{"formula": "pristine monoclinic HfO2(-111)", "case": "one impact of a neutral 25 eV Xe atom, perpendicular impact on a slab at 0 K, lateral offsets of 0.80 Å from O lying 1.2 Å below the uppermost host atom and 1.59 Å from Hf lying 1.2 Å below it, depth negative above that atom", "xc": "r²SCAN molecular dynamics", "remark": "one trajectory, not a mean", "slab KE at t = 1.3 fs [eV]": 0.00, "slab KE at t = 11.6 fs [eV]": 0.00, "slab KE at t = 22.3 fs [eV]": 0.00, "slab KE at t = 33 fs [eV]": 0.03, "slab KE at t = 43.9 fs [eV]": 0.47, "slab KE at t = 58 fs [eV]": 4.03}